Computed values

hexagonal La2Cu3Al (10-10) in P63/mmc, 4.8 Å film by PBEsol => surface energy 1.07 J/m²
Ru3Ga2Al, (010) thin film, about 13 Å thick ({110} on the underlying cubic axes) by WC => work function 4.61 eV
tetragonal HfTaSi (001) in I4/mmm, 21.7 Å film by HSEsol => work function 3.26 eV
delafossite PdCoO2, Ga_Pd, 1 in 7 by r2SCAN => lattice constant a 2.816 Å, lattice constant c 17.85 Å, mean distance from the doped site to its 2 nearest neighbours 2.006 Å, change in volume per atom -0.123 %
monoclinic BaTa2O6 (barium metatantalate) in C2/m, Mo_Ta, 1 in 12 by DD-RSH-CAM => calculated widest gap near the Fermi level 4.349 eV, calculated gap between filled and empty levels 4.349 eV, net spin moment of the cell 1 μB, largest spin moment on one atom 0.871 μB; vs observed: undoped BaTa2O6 (orthorhombic): band gap 4.1 eV
corundum-type gallia, Au_Ga, 6.25% Au by HSE06 => lattice constant a 5.017 Å, lattice constant c 13.53 Å, mean distance from the doped site to its 6 nearest neighbours 2.149 Å, change in volume per atom 2.145 %
perovskite cesium calcium hydride, neutral V_H, 40-atom cell by r2SCAN => net spin moment of the cell 0.999 μB, largest spin moment on one atom 0.049 μB
orthorhombic TiSb4 in Cmmm by HSE06 => volume 26.3 Å³ per atom